{"formula": "ThRu3B2", "sg": "P6/mmm", "xc": "r2SCAN", "mean interband ε2 from 800 to 2500 nm": 33}
{"formula": "rhombohedral La2PtSe", "sg": "R-3m", "xc": "r²SCAN+rVV10", "mean interband ε2 from 800 to 2500 nm": 19}
{"formula": "hexagonal Mg2RuGa3", "sg": "P6_3/mmc", "xc": "r2SCAN", "mean interband ε2 from 800 to 2500 nm": 28}
{"formula": "trigonal Zr2Ni3CuIn2", "sg": "P3m1", "xc": "r2SCAN", "mean interband ε2 from 800 to 2500 nm": 27}
{"formula": "SrRu2Sb2", "sg": "I4/mmm", "xc": "r2SCAN", "mean interband ε2 from 800 to 2500 nm": 16}
{"formula": "monoclinic Dy2Rh3Si5", "sg": "C2/c", "xc": "r2SCAN", "mean interband ε2 from 800 to 2500 nm": 31}
{"formula": "orthorhombic Er5Sb3", "sg": "Pnma", "xc": "r²SCAN+rVV10", "mean interband ε2 from 800 to 2500 nm": 27}
{"formula": "Sc2MgPd5", "sg": "Pbam", "xc": "r2SCAN", "mean interband ε2 from 800 to 2500 nm": 37}
{"formula": "tetragonal ZrVSn", "sg": "I4/mmm", "xc": "r2SCAN", "mean interband ε2 from 800 to 2500 nm": 26}
{"formula": "tetragonal NbRh3Al2", "sg": "P4/mmm", "xc": "r2SCAN", "mean interband ε2 from 800 to 2500 nm": 23}
{"formula": "Ru2CuZn", "sg": "P4mm", "xc": "r2SCAN", "mean interband ε2 from 800 to 2500 nm": 37}
{"formula": "BaIr2B2", "sg": "Fddd", "xc": "r2SCAN", "mean interband ε2 from 800 to 2500 nm": 18}
{"formula": "rhombohedral Ti2PtC", "sg": "R-3m", "xc": "r2SCAN", "mean interband ε2 from 800 to 2500 nm": 39}
{"formula": "Y3PdIn3Ge2", "sg": "P-62m", "xc": "r2SCAN", "mean interband ε2 from 800 to 2500 nm": 23}
{"formula": "monoclinic YPd2Au6", "sg": "C2/m", "xc": "r2SCAN", "mean interband ε2 from 800 to 2500 nm": 35}
{"formula": "tetragonal BaAg6Zn2", "sg": "P4/mmm", "xc": "r2SCAN", "mean interband ε2 from 800 to 2500 nm": 44}
{"formula": "hexagonal LuIrSn", "sg": "P-62m", "xc": "r2SCAN", "mean interband ε2 from 800 to 2500 nm": 23}
{"formula": "rhombohedral Y8AuGe3Te4", "sg": "R-3m", "xc": "r²SCAN+rVV10", "mean interband ε2 from 800 to 2500 nm": 13}
{"formula": "rhombohedral ordered YSb0.5P0.5", "sg": "R-3m", "xc": "r²SCAN+rVV10", "mean interband ε2 from 800 to 2500 nm": 9.5}
{"formula": "hexagonal Hf3PdCu2Al3", "sg": "P-62m", "xc": "r2SCAN", "mean interband ε2 from 800 to 2500 nm": 34}
{"formula": "tetragonal MnPd7Sb2", "sg": "I4/mmm", "xc": "r2SCAN", "mean interband ε2 from 800 to 2500 nm": 30}
{"formula": "tetragonal Sr2MgGa3Sn4", "sg": "P-4m2", "xc": "r2SCAN", "mean interband ε2 from 800 to 2500 nm": 20}
{"formula": "tetragonal CoIrSi", "sg": "P4/nmm", "xc": "r2SCAN", "mean interband ε2 from 800 to 2500 nm": 25}
{"formula": "hexagonal VCoIr", "sg": "P6_3/mmc", "xc": "r2SCAN", "mean interband ε2 from 800 to 2500 nm": 39}
{"formula": "hexagonal Hf6AgAs2", "sg": "P-62m", "xc": "r2SCAN", "mean interband ε2 from 800 to 2500 nm": 25}
{"formula": "orthorhombic La2Pt2Ge", "sg": "Immm", "xc": "r2SCAN", "mean interband ε2 from 800 to 2500 nm": 30}
{"formula": "orthorhombic Ca4Ga3Ge", "sg": "Pmm2", "xc": "r2SCAN", "mean interband ε2 from 800 to 2500 nm": 15}
{"formula": "orthorhombic ordered BaIn0.5Al0.5", "sg": "Imm2", "xc": "r2SCAN", "mean interband ε2 from 800 to 2500 nm": 16}
{"formula": "monoclinic Ac4RhIr2", "sg": "C2/m", "xc": "r2SCAN", "mean interband ε2 from 800 to 2500 nm": 19}
{"formula": "tetragonal Hf2AlGe4", "sg": "P-4m2", "xc": "r2SCAN", "mean interband ε2 from 800 to 2500 nm": 36}
{"formula": "rhombohedral BaPd2Au", "sg": "R-3m", "xc": "r2SCAN", "mean interband ε2 from 800 to 2500 nm": 8.6}
{"formula": "tetragonal Pt2CuSn", "sg": "P4/mmm", "xc": "r2SCAN", "mean interband ε2 from 800 to 2500 nm": 14}